{"compound": "aqueous [V(SO4)(H2O)5]⁺", "system": "octahedral, triplet, ligand bound by 1 sulfuryl O; ligand, in any protonation state: sulfate", "method": "B3LYP-D4/C-PCM with no outer waters", "bond length from V to the sulfuryl O of the ligand [Å]": 1.906, "shortest V–OH2 bond length [Å]": 2.038, "max. vanadium–water bond length r(V–Ow) [Å]": 2.072}